First-principles data

The (11-20) face of potassium thallium gold telluride (KTlAu<sub>2</sub>Te<sub>2</sub>) (P-3m1, #164) (11.6 Å film) was studied in MS0, where its ionization energy equals 4.48 eV.

A P_S center (site 2 of 3) in K3HWOS4 (Pmn2_1) (1 in 16) was studied in HSE06, where its lattice constant a equals 9.665 Å, its lattice constant b equals 6.508 Å, its lattice constant c equals 8.305 Å, its mean distance from the doped site to its nearest neighbour equals 1.430 Å and its change in volume per atom equals 0.991 %.